Simulation summary

dissociative electron capture by Sn(NCO)₄ in the gas phase giving Sn(NCO)₃ + NCO⁻ was studied in r2SCAN-D4//ωB97X-D3(BJ) (remark: not checked against measurements), where its thermochemical threshold energy at 0 K equals -0.05 eV.

Within rev-vdW-DF2//r2SCAN+rVV10, the reaction O-[C3H9Si]* + Ta(NMe2)5 → O-Ta(NMe2)4* + [C3H9Si]NMe2 (Ta(NMe2)5 = pentakis(dimethylamido)tantalum) at a full inhibitor layer of (dimethylamino)trimethylsilane (bound by SiMe3(NMe2) + H* → SiC3H9* + C2H7N; 2.8 per nm²), less one molecule per cell, on a-SiO₂ with an OH site density of 4.1 sites/nm² (1.45 nm² cell) (remark: not checked against measurements; a higher saddle may lie on the way; one patch of a glass that a learned potential made; the slab has a lower form) is found to have a transition-state energy (relative to the separated reactants) of 2.41 eV and an activation barrier (from the adsorbed state) of 3.02 eV.

Within PBEsol ΔSCF on r2SCAN geometries, the v_O–Mg_Al center in alpha-aluminum oxide (space group R-3c, No. 167) (charge -1, atom: Mg with 5 O at 1.96 to 2.19 Å, part of the defect) (remark: such values missed their lab check, which had only other elements; the frozen core may make Mg's shifts 10 to 20% too large) is found to have a core-level Mg 2p binding-energy shift (relative to Mg on Al's site at charge -1) of -0.04 eV.

the HF-assisted hydrolysis of the Si–F bond in Si(OH)₃-F in aqueous solution (3 further explicit waters, etchant at 1 mol/L, associative path) was studied in PBE0-D3(BJ)/SMD//B3LYP-D4 (remark: this method missed its lab check), where its Gibbs energy barrier at 25 °C (largest rise from the reactants or any minimum reached first) equals 75.0 kJ/mol and its log10 of the Eyring rate per bond in s⁻¹ (25 °C, 1 mol/L of etchant) equals -0.3.

Within harmonic transition-state theory on RPBE//rev-vdW-DF2, the reaction Ti(C6H6)2* → Ti(C6H6)* + C6H6* on Si-terminated C54-TiSi2(111) precovered with 17.6 Si per nm² (1.82 nm² cell) (remark: the layer is metastable; DFT didn't follow the whole path; the reactant is unbound in this method, so this means little) is found to have a log10 of the forward rate constant in s⁻¹ (200 °C) of 7.3, a log10 of the forward rate constant in s⁻¹ (300 °C) of 8.5 and a log10 of the forward rate constant in s⁻¹ (400 °C) of 9.3.

Within PBEsol on HSE06 geometries, Al on Si's site next to interstitial Fe in diamond cubic Si (space group Fd-3m) (charge +1, spin 2, about Cs symmetry, nucleus: Si with 4 Si at 2.34 to 2.36 Å, 4.81 Å from the atom with the most spin, mean of 2 alike) is found to have a net spin on the atom (in its Voronoi cell) of 0.033 electrons.

The point defect Cu_C in diamond (carbon) (charge -1, 2 unpaired electrons) was studied in DFT (r2SCAN) (remark: rough, as its spin state depends on the k-points), where its displacement of Cu from the lattice site equals 0.08 Å.

Within DD-RSH-CAM, the point defect La_Hf in monoclinic hafnia (space group P2₁/c, No. 14) (remark: this method missed its lab check) is found to have a highest stable charge of 1 e and a lowest stable charge of -1 e.

CHOH on Si-terminated Mo₃Si(110) was studied in r2SCAN+rVV10//rev-vdW-DF2 (remark: the same calculation in rev-vdW-DF2 missed its lab check), where its formation energy (against CH4(g), H2O(g) and H2(g)) equals 1.62 eV.

Within CCSD(T)//ωB97X-D3(BJ), the gas-phase abstraction MoOCl4 + H → MoOCl3 + HCl (remark: the same calculation in ωB97M-V missed its lab check on activation energies; its basis overbinds saddles with such heavy atoms, so the barrier is probably too low) is found to have an activation enthalpy at 298 K (from separated reactants, doublet path) of 1.6 kJ/mol.

Within LAK on r2SCAN geometries, an In atom (neighbours O at 2.01, 2.06, 2.06 and 2.15 Å; nearest metal Zn at 3.00 Å; 5.1 Å from the defect) at an O vacancy (charge +1; the missing O was bonded to 2 Ga and 2 Zn; nearest metals Ga at 1.7 Å, Ga at 1.9 Å, Zn at 2.5 Å, Zn at 3.3 Å and Zn at 3.7 Å) in InGaZnO₄ (amorphous, low density, 5.24 g/cm³) (remark: not checked against measurements; a learned potential made the glass; the isotropic part lacks core polarization; this form is never the stable one in HSE06) is found to have an isotropic ¹¹⁵In hyperfine coupling of 146 MHz, a principal ¹¹⁵In hyperfine value (smallest in size) of 140 MHz, a principal ¹¹⁵In hyperfine value (middle in size) of 141 MHz and a principal ¹¹⁵In hyperfine value (largest in size) of 158 MHz.

a 3-layer stack of InSe in AbbA BccB AbbA stacking (sites lettered from the bottom, anions in capitals, doped by two symmetric gates, carriers at 300 K, atoms held fixed) was studied in rev-vdW-DF2 with spin-orbit coupling (remark: not checked against measurements; rough if the carriers fill a light pocket), where its Fermi level minus the valence band maximum with 3×10¹³ holes per cm² equals 13 meV, its Fermi level minus the valence band maximum with 1×10¹³ holes per cm² equals 49 meV, its Fermi level minus the valence band maximum with 0.3×10¹³ holes per cm² equals 83 meV, its Fermi level minus the conduction band minimum with 0.3×10¹³ electrons per cm² equals 69 meV, its Fermi level minus the conduction band minimum with 1×10¹³ electrons per cm² equals 148 meV and its Fermi level minus the conduction band minimum with 3×10¹³ electrons per cm² equals 411 meV.